Computed values

Within GW (G0W0 from HSE06), C6H8Al2O4 (#2) is found to have a computed smallest direct gap of 5.943 eV.
Ba3Sc4O9 (#148) ((0001)-plane biaxial strain: -1%) was studied in hybrid DFT (HSE06) (remark: doubtful: the cell's symmetry or starting geometry may have kept it from a lower structure), where its computed smallest direct gap equals 5.313 eV.
C3H10Cl2N2O4 (P-1) was studied in optB86b-vdW, where its computed smallest direct gap equals 5.490 eV.
Cd2Al2Se3Te2 (#164) ((0001)-plane biaxial strain: -1.5%) was studied in HSE06+D3, where its computed smallest direct gap equals 1.838 eV, its energy relative to the unstrained cell equals 4.208 meV/atom and its mean in-plane stress, positive in tension equals -1.570 GPa.
Within hybrid DFT (HSE06), SnGeO4 (I-4m2) is found to have a computed smallest direct gap of 3.905 eV, a shear modulus (Hill average) of 71.98 GPa, a Young's modulus (Hill average) of 191.0 GPa, an elastic constant C11 of 323.0 GPa, an elastic constant C12 of 96.27 GPa and an elastic constant C13 of 139.2 GPa.
HfZrO4 (#88) was studied in HSE06@PBE, where its computed smallest direct gap equals 6.278 eV.
Within TASK, KYHfTiO6 (#216) (in the KLaHfTiO6 lattice) is found to have a computed smallest direct gap of 3.226 eV.
Within WC, Ba4HgPb2 (#166) is found to have a computed smallest direct gap of 0.403 eV.